Calculated properties

C49 HfSi2 (Cmcm) by r2SCAN+rVV10 -> modulus of rigidity (G) 104 GPa, E-modulus 250 GPa
InPaO4 (I4_1/amd) by DFT (r2SCAN) -> net magnetization 0.00 Bohr magnetons per atom
Ge2VO6 (C2/c) by r2SCAN+U -> maximum local magnetic moment 0.80 μ_B, μ0M 0.10 T, E(lowest non-FM order) − E(FM) 1 meV per magnetic atom
Ba8Nb7O24 (P-3m1), start: r²SCAN by G0W0@r2SCAN -> G_0W_0(r²SCAN) QP spectral weight Z at the Fermi energy 0.624, G0W0 band narrowing at the Fermi level (r2SCAN starting point) -7 %, occupied band width W_occ (G0W0 starting from r²SCAN) 0.77 eV
(100) zincblende aluminium antimonide surface by r2SCAN+rVV10 -> surface energy γ 0.99 J m-2
Zr6Pb2O (P4/mnc) by DFT (r2SCAN) -> E_f -0.77 eV per atom
(0001) Y2SiCl2 surface (R-3m) by r2SCAN+D4 -> surface energy γ 0.07 J m-2
LiZnInF6 (P321) by DFT (r2SCAN) -> modulus of rigidity (G) 29 GPa, E-modulus 76 GPa
ScTiAs (P4/nmm), wavelength: 633, thickness: 10 by DFT-PBEsol -> smallest principal plasma frequency ħω_p 2.19 eV, ratio of the two largest principal plasma energies (smaller/larger) 1, reflectivity at 633 nm 46 %, LSPR quality factor −ε′/ε″ (λ = 633 nm) 0.00, L* colour parameter 72, CIE a* 4
orthorhombic MnFeP (Pnma) by DFT (r2SCAN) -> ħω_p (minimum over directions) 1.33 eV, largest principal value of the plasma frequency tensor 1.76 eV, plasma frequency ωp along a 1.33 eV, intraband plasma frequency for b-axis polarisation 1.33 eV, ωp,c 1.76 eV, rms group velocity of electrons at the Fermi energy 2.42 10⁵ m/s
LaSc3S6 (P2_1/m) by r2SCAN+rVV10 -> ρ 3.69 g cm⁻³, formation energy with respect to competing phases 25 meV atom⁻¹, E_coh 5.81 eV per atom
LiSiB (P6_3mc), carriers: electrons, per-atom: 0.1 by DFT (r2SCAN) -> r2SCAN superconducting transition temperature at a doping of 0.1 electrons per atom 35.3 K, anisotropic Tc at a doping of 0.1 electrons per atom (r2SCAN) 36.8 K, electron-phonon coupling strength calculated with r2SCAN for 0.1 added electrons per atom 1.34, α²F-weighted log-average phonon energy from r2SCAN with 0.1 excess electrons per atom 28.1 meV